## Ac6TcO12 (#148)
r2SCAN meta-GGA results
μ_0M_s: 0.035 T

## Ti6FeZn5 (Immm)
r2SCAN meta-GGA results
net magnetization: 0.00 μ_B/atom

## RbNaIn4 (P6/mmm)
r2SCAN meta-GGA results
ε″ (interband, 0.5 eV): 7.2
ε″ (interband, 0.75 eV): 13
ε″ (interband, 1 eV): 15
ε″ (interband, 1.25 eV): 16
ε″ (interband, 1.5 eV): 14
ε″ (interband, 2 eV): 34

## TiVRhIn (#216)
r2SCAN meta-GGA results
μ_0M_s: 0.55 T

## Cs3Sb2 (C2/c)
r2SCAN+rVV10 results
5p-projected electron count per Cs site in the occupied bands: 6.0
occupied Cs 5p band centre relative to EF: -9.85 eV
5s-projected electron count per Sb site in the occupied bands: 1.8
occupied Sb 5s band centre relative to EF: -8.38 eV
5p-projected electron count per Sb site in the occupied bands: 4.1
occupied Sb 5p band centre relative to EF: -1.47 eV

## YMgCuAg (#216)
r2SCAN meta-GGA results
4d-projected electron count per Y site in the occupied bands: 2.6
occupied Y 4d band centre relative to EF: -1.89 eV
3d-projected electron count per Cu site in the occupied bands: 9.8
occupied Cu 3d band centre relative to EF: -2.88 eV
4d-projected electron count per Ag site in the occupied bands: 9.8
occupied Ag 4d band centre relative to EF: -5.34 eV

## PbPuV2O8 (C2/m)
r2SCAN meta-GGA results
E_f: -2.60 eV per atom

## Li4SnSiO6 (#5)
r2SCAN meta-GGA results
calculated minimum direct band gap with spin-orbit coupling: 5.25 eV